cesium magnesium scandium selenide (CsMgScSe3) (No. 11); r2SCAN+rVV10; zz component of the Cs electric-field-gradient tensor in its principal axis system: 5.56 ×10²¹ V/m²; (V_xx − V_yy)/V_zz at the Cs site: 0.98; absolute value of the nuclear quadrupole coupling constant of cesium: 0.461 MHz; highest NQR transition frequency for Cs: 0.088 MHz; zz component of the Mg electric-field-gradient tensor in its principal axis system: 0.83 ×10²¹ V/m²; (V_xx − V_yy)/V_zz at the Mg site: 0.87
ScTaPd2Sn2 intermetallic (No. 31); DFT (r2SCAN); per-atom electron population of the occupied Sn(5s) states: 1.4; occupied Sn 5s band centre relative to the VBM: -7.74 eV; per-atom electron population of the occupied Sn(5p) states: 3.1; occupied Sn 5p band centre relative to the VBM: -2.70 eV
NiPt3Ge4 (Pm); DFT (r2SCAN) (remark: metallic, and in good metals electrons carry most of the heat); K/G: 2.45; speed of longitudinal sound waves: 4.42 km/s; transverse speed of sound: 2.27 km/s; average sound velocity: 2.54 km/s; Debye temperature T_D: 302 K; minimum lattice contribution to the thermal conductivity: 0.80 W m-1 K-1
scandium arsenide (Sc3As2) (No. 62); DFT (r2SCAN); avg. Bader vol. (Sc): 13.5 Å^3; avg. Bader vol. (As): 31.1 Å^3
La10Ga3Ge3 (P-62m); DFT (r2SCAN); bare plasma frequency ω_pl: 1.50 eV; √⟨v_F²⟩: 2.27 ×10⁵ m/s; bulk resistivity × electron mean free path: 55.8 ×10⁻¹⁶ Ω m²; ω_p,min: 1.47 eV; ω_p,max: 1.58 eV; ρ_0λ along the best axis: 50.4 ×10⁻¹⁶ Ω m²
Zn4GaAl4 (I4/mmm); DFT (r2SCAN); electronic density of states at the Fermi level N(E_F): 0.36 per eV per atom
europium platinum boride (EuPt4B) (No. 191); DFT (r2SCAN); perceptual lightness L*: 80; CIE 1976 a* coordinate: -1; b*: 5; C* value in CIELAB color space: 5
C16H15ClN2OS (P-1); r2SCAN+rVV10; conduction-band effective mass: 7.50 m₀